Calculated properties

- C6H5OF in P21, (10-1) surface: r2SCAN+rVV10 surface energy 0.14 J/m2
- Ag2Ga2TeS3 in C2, (11-1) surface: r2SCAN+rVV10 surface energy 0.51 J/m2
- (01-11)-oriented trigonal ordered MgTe0.8Se0.2 surface in P3m1, No. 156: r2SCAN+rVV10 (remark: perhaps lowered by a distortion) surface energy 0.51 J/m2
- (10-14)-oriented rhombohedral TiAlN2 surface in R-3m, No. 166: r2SCAN surface energy 1.51 J/m2
- (116)-oriented tetragonal ZnTi4Si7 surface in I-4m2, No. 119: r2SCAN surface energy 1.66 J/m2
- As16S17 in P1, (100) surface: r2SCAN+rVV10 surface energy 0.15 J/m2
- (20-21)-oriented hexagonal InRhPr surface in P-62m, No. 189: r2SCAN surface energy 1.11 J/m2
- (103)-oriented tetragonal Mo2ThSi2C surface in P4/mmm, No. 123: r2SCAN surface energy 2.01 J/m2